[ωB97M-V//ωB97X-D3(BJ)] the gas-phase ion-pair formation e⁻ + SiF(NMe2) → SiF⁺ + NMe2⁻ + e⁻ (remark: not checked against measurements): minimum energy thermochemically required for the reaction at 0 K = 10.90 eV
[HSE06] Lu₃TlC (Pm-3m, no. 221), r2SCAN structure (remark: its Fermi surface is small, so slight doping could change this greatly): product of bulk resistivity and electron mean free path, ρ₀λ, for constant mean free path = 198 ×10⁻¹⁶ Ω m²